Simulation summary

Q: What does HSE06 give for C on O's site next to Cl on O's site in monoclinic ZrO2 (P21/c) (charge 0, spin 1/2, on the O site with 4 Zr at a mean 2.21 Å and the O site with 3 Zr at a mean 2.09 Å, about C1 symmetry, nucleus: Zr with 6 O at 2.07 to 2.36 Å and 1 C at 2.21 Å, 2.21 Å from the atom with the most spin) (remark: this charge is never the stable one)?
A: The e²qQ/h (⁹¹Zr) is -28.0 MHz, the EFG asymmetry parameter η is 0.65, the N↑ − N↓ in the atom's Voronoi cell is 0.092 electrons, the atomic s spin population ρs (PAW sphere) is 0.021 electrons, the p-projected spin magnetization within the atom's PAW sphere is 0.009 electrons and the integrated d spin density inside the atomic PAW sphere is 0.055 electrons.